hexagonal NiFe2AlTe2 (space group P6_3/mmc, #194) was studied in r2SCAN meta-GGA, where its total magnetic moment per atom equals 0.00 μ_B/atom.

orthorhombic NaSiB6 (space group Imma, #74) was studied in r2SCAN+rVV10, where its total magnetic moment per atom equals 0.00 μ_B/atom.

Within r2SCAN meta-GGA, Nb5Zn2Si (space group I4/mcm) is found to have a total magnetic moment per atom of 0.00 μ_B/atom.

Within r2SCAN meta-GGA, orthorhombic Zn2GaGeI3 (space group Pmm2, #25) is found to have a total magnetic moment per atom of 0.00 μ_B/atom.

Within r2SCAN meta-GGA, Ga2Si2O7 (space group C2/m) is found to have a total magnetic moment per atom of 0.00 μ_B/atom.

Within r2SCAN meta-GGA, orthorhombic Ra3GaN3 (space group Cmcm, #63) is found to have a total magnetic moment per atom of 0.00 μ_B/atom.

Within r2SCAN meta-GGA, Nd2SnS4 (space group I-42d) (remark: 4f moments left out) is found to have a total magnetic moment per atom of 0.00 μ_B/atom.

Within r2SCAN+rVV10, MgZn2S3 (space group Imm2) is found to have a total magnetic moment per atom of 0.00 μ_B/atom.

hexagonal WRe6Ru (space group P-6m2, #187) was studied in r2SCAN meta-GGA, where its total magnetic moment per atom equals 0.00 μ_B/atom.

defect-spinel aluminum sulfide was studied in HSE06 hybrid DFT, where its total magnetic moment per atom equals 0.00 μ_B/atom.

Within r2SCAN+rVV10, K2PtTe (space group P63/mmc) is found to have a total magnetic moment per atom of 0.00 μ_B/atom.

Within r2SCAN+U, rhombohedral Al3CrO6 (space group R3, #146) is found to have a total magnetic moment per atom of 0.00 μ_B/atom.

orthorhombic Ti6PtPb (space group Pmna, #53) was studied in r2SCAN meta-GGA (remark: the magnetic order is undecided), where its total magnetic moment per atom equals 0.00 μ_B/atom.

tetragonal Ba3Bi4O12 (space group P4/mmm, #123) was studied in PBE0, where its total magnetic moment per atom equals 0.00 μ_B/atom.

CaAl2Si2-type BaMg2As2 was studied in r2SCAN meta-GGA, where its total magnetic moment per atom equals 0.00 μ_B/atom.

Within r2SCAN+U, trigonal KBa2FeGe2O8 (space group P-3m1, #164) is found to have a total magnetic moment per atom of 0.00 μ_B/atom.